When the (10-10) surface of Fe3Pt [P63/mmc] (11.2 Å film) is calculated with DFT (PBEsol), the computed band-gap energy is 0.0 eV.

We ran r2SCAN meta-GGA on Hf3RhAu2Al3 [P-62m] and found that its computed band-gap energy is 0.0 eV.